Compound	Case	Functional	Remark	Lower bound on the orders of magnitude by which uptake is faster on Mo(110) than on SiO$_2$ at 250 °C	Lower bound on the orders of magnitude by which uptake is faster on Mo(110) than on SiO$_2$ at 350 °C	Maximum log10 ratio of uptake rates, Mo(110) over SiO$_2$, at 250 °C (upper bound)	Maximum log10 ratio of uptake rates, Mo(110) over SiO$_2$, at 350 °C (upper bound)
clean (110) surface of molybdenum in comparison with amorphous SiO$_2$ bearing 4.1 OH per square nanometer	initial uptake of tricarbonyl(trimethylenemethane)ruthenium after the inhibitor ethanol (100 Pa; a full layer wherever it stays), precursor at 10 Pa	transition-state theory on r2SCAN+rVV10 (no better than guessing on published processes)	this method missed its lab check on sticking probabilities; first steps on ideal surfaces, not a film's selectivity; one patch of a glass that a learned potential made; the limits are for a further step that takes 1 s or no time; the reference surface relaxed to a lower form; the slab has a lower form; this approach missed its lab check on selectivity; uptake on Mo(110) is rough	2.2	1.7	3.7	4.9